Simulation summary

Calculations on the (010) orthorhombic Ta2VW3 surface (space group No. 65) (4.5 Å thick film) with GGA-PBEsol yield a γ_surf of 3.09 J m-2. With EAM (force field), we obtain for the (110) surface of CoNi2Cu2 (space group I4/mmm) (5.3 Å film) a γ_surf of 1.76 J m-2. With GGA-PBE, we obtain for the (11-20) trigonal ordered HgS0.5Se0.5 surface (space group No. 156) (4.3 Å thick film) a γ_surf of 0.08 J m-2. With GGA-PBEsol, we obtain for the (100) tetragonal Mg3H2Cl4 surface (space group No. 139) (14.6 Å thick film) a γ_surf of 0.17 J m-2. Calculations on the (100) surface of orthorhombic SiC (silicon carbide) (space group No. 51) (9.0 Å thick film) with GGA-PBEsol yield a γ_surf of 1.70 J m-2. Experimentally, SiC (phase not stated) has a mean surface energy of 2.8 J/m² (ceramic). With r²SCAN+rVV10, we obtain for the (110) tetragonal TiCoCuAl surface (space group No. 99) (7.9 Å thick film) (remark: doubtful: it includes the strain energy of another functional's geometry) a γ_surf of 2.05 J m-2. With GGA-PBEsol, we obtain for the (010) monoclinic NbVO5 surface (space group No. 8) (7.4 Å thick film) a γ_surf of 0.47 J m-2. Calculations on the (11-20) surface of rhombohedral MgSiN2 (magnesium silicon nitride) (space group No. 166) (7.1 Å thick film) with PET-MAD-S 1.6 (machine-learned potential) yield a γ_surf of 2.67 J m-2. Calculations on the (001) surface of orthorhombic NiB (nickel monoboride) (space group No. 63) (10.4 Å thick film) with GGA-PBEsol yield a γ_surf of 2.82 J m-2. With GGA-PBEsol, we obtain for the (110) body-centered cubic tantalum surface (4.6 Å thick film) a γ_surf of 2.64 J m-2. When Ta (bcc, Im-3m) is measured, the mean surface energy is 2.9 J/m² (value for 0 K). Calculations on the (11-20) surface of theta-TaN (space group P-6m2) (8.8 Å film) with optB86b-vdW (remark: doubtful: it includes the strain energy of another functional's geometry) yield a γ_surf of 3.60 J m-2. Calculations on the (110) zinc-blende cobalt mononitride surface (4.5 Å thick film) with PET-OMat-S (machine-learned potential) yield a γ_surf of 1.21 J m-2. Calculations on the (11-20) surface of KCaCO3F (space group P-6m2) (10.3 Å film) with vdW-DF2 (remark: doubtful: it includes the strain energy of another functional's geometry) yield a γ_surf of 0.63 J m-2. With PET-OMat-S (machine-learned potential), we obtain for the (100) surface of SrNi2Ge2 (space group I4/mmm) (4.2 Å film) a γ_surf of 0.89 J m-2. Calculations on the (010) surface of PbSO3 (space group P21/m) (8.0 Å film) with GGA-PBEsol yield a γ_surf of 0.43 J m-2. With GGA-PBEsol, we obtain for the (11-20) surface of In3P2As (space group P3m1) (4.2 Å film) a γ_surf of 0.52 J m-2. With GGA-PBE, we obtain for the (11-20) rhombohedral Sn4C3Ge surface (space group No. 160) (7.5 Å thick film) a γ_surf of 0.89 J m-2. With MACE-MPA-0 (machine-learned potential), we obtain for the (10-11) corundum-type titanium(III) oxide surface (8.3 Å thick film) a γ_surf of 1.23 J m-2. With r²SCAN, we obtain for the (100) tetragonal NiZnAl4 surface (space group No. 97) (6.0 Å thick film) (remark: doubtful: it includes the strain energy of another functional's geometry) a γ_surf of 1.14 J m-2. Calculations on the (001) rock-salt zinc oxide surface (6.4 Å thick film) with GGA-PBEsol yield a γ_surf of 0.76 J m-2. Calculations on the (0001) hexagonal Ni3Sn surface (4.2 Å thick film) with GGA-PBEsol yield a γ_surf of 1.63 J m-2. Calculations on the (010) monoclinic Cd2ZnSSe2 surface (space group No. 8) (6.3 Å thick film) with GGA-PBE yield a γ_surf of 0.32 J m-2. With SCAN, we obtain for the (110) orthorhombic Na2ZnGeO4 surface (space group No. 20) (10.9 Å thick film) (remark: doubtful: it includes the strain energy of another functional's geometry) a γ_surf of 0.53 J m-2. Calculations on the (110) tetragonal ordered Mg0.5Zn0.5O surface (space group No. 123) (6.4 Å thick film) with DFT-LDA yield a γ_surf of 1.05 J m-2.